Computed values

[r²SCAN+U] Li3Ti2V3O10 (P-1, triclinic): bulk modulus K = 100 GPa
[r²SCAN] Cr5Se6S2 (P-3m1, trigonal): bulk modulus K = 57 GPa
[HSE06] BeAl2S4 (I-4, tetragonal): calculated smallest direct gap = 3.96 eV, calculated density = 2.37 g/cm^3, energy relative to competing phases = 9 meV atom⁻¹
[r²SCAN+U] melilite-type Ba2ZnGe2O7: cell volume per atom = 16.2 Å³ per atom